DFT results

| formula | space group | system | method | remark | result |
|---|---|---|---|---|---|
| iridium monoboride | Cmcm, #63 | - | r2SCAN | - | electronic density of states near the Fermi level (within about 0.2 eV) 0.112 states/eV per atom |
| SnZnH6 | R-3, #148 | - | PBEsol | - | electronic density of states near the Fermi level (within about 0.2 eV) 0.127 states/eV per atom |
| Pt3SnS4Se4 | P3m1, #156 | at 0.5 GPa | LDA | - | electronic density of states near the Fermi level (within about 0.4 eV) 0.159 states/eV per atom |
| In2AlCu3Co6 | C2/m, #12 | - | r2SCAN | doubtful | lowest zone-center optical phonon frequency (negative if imaginary) 70.66 1/cm |
| TiNb2GeC4 | P3m1, #156 | - | PBEsol | - | mean atomic volume 13.1 Å³/atom |
| Al2In4NSb5 | Pm, #6 | - | HSE06 | - | calculated electronic band gap 0.00 eV |
| Cr2Ti2HfN5 | R3m, #160 | R3m order with 30% unlike pairs | r2SCAN | not the ground state | electronic density of states near the Fermi level (within about 0.4 eV) 0.296 states/eV per atom; electron spin polarization in an energy window around EF -7.99 %; largest atomic spin magnetic moment 2.560 μ_B |
| ZnMg2As2 | Ibam, #72 | +1.5% uniaxial strain along [001] | revPBE0 | doubtful: the gap is so narrow that the bands may be crossed or inverted | calculated Eg (direct) 0.151 eV |
| PbSiO3 | Pmmn | on the lattice of PbCO3 | rev-vdW-DF2 | doubtful: two programs disagree under rev-vdW-DF2 | effective mass of electrons 0.79 m_e |
| Mn2TiB4 | Immm, #71 | - | MS-PBEl | - | magnetic moment 0.62 μB per atom |
| MgMn4SeTe4 | R3m | - | HSE06 | - | calculated electronic band gap 1.54 eV |
| Sn2PbMgTe4 | Imma, #74 | Imma order with 62% unlike pairs | PET-OMAD-S (machine-learned potential) | - | ΔHf -0.42 eV/atom |